When holes in Sr6N2Te3 in I4/mmm is calculated with HSE06 + spin-orbit coupling, the thermoelectric power at 600 K and a carrier density of 1e+18 cm⁻³ is 701 μV/K, the thermoelectric power at 600 K and a carrier density of 1e+19 cm⁻³ is 503 μV/K, the thermoelectric power at 600 K and a carrier density of 1e+20 cm⁻³ is 310 μV/K and the thermoelectric power at 600 K and a carrier density of 1e+21 cm⁻³ is 142 μV/K.
When positive charge carriers (holes) in 6R-PbI$_{2}$ is calculated with r2SCAN + spin-orbit coupling, the thermoelectric power at 600 K and a carrier density of 1e+18 cm⁻³ is 648 μV/K, the thermoelectric power at 600 K and a carrier density of 1e+19 cm⁻³ is 453 μV/K, the thermoelectric power at 600 K and a carrier density of 1e+20 cm⁻³ is 282 μV/K and the thermoelectric power at 600 K and a carrier density of 1e+21 cm⁻³ is 164 μV/K.
We ran r2SCAN + spin-orbit coupling on positive charge carriers (holes) in Bi$_{7}$O$_{5}$F$_{11}$ in C2, No. 5 (remark: The holes are so heavy that they may hop rather than move in bands, which the calculation assumes) and found that its thermoelectric power at 600 K and a carrier density of 1e+18 cm⁻³ is 786 μV/K, its thermoelectric power at 600 K and a carrier density of 1e+19 cm⁻³ is 588 μV/K, its thermoelectric power at 600 K and a carrier density of 1e+20 cm⁻³ is 388 μV/K and its thermoelectric power at 600 K and a carrier density of 1e+21 cm⁻³ is 184 μV/K.
When positive charge carriers (holes) in As$_{2}$Te$_{2}$Se in R-3m, No. 166 is calculated with HSE06 + spin-orbit coupling, the thermoelectric power at 600 K and a carrier density of 1e+18 cm⁻³ is 621 μV/K, the thermoelectric power at 600 K and a carrier density of 1e+19 cm⁻³ is 440 μV/K, the thermoelectric power at 600 K and a carrier density of 1e+20 cm⁻³ is 251 μV/K and the thermoelectric power at 600 K and a carrier density of 1e+21 cm⁻³ is 100 μV/K.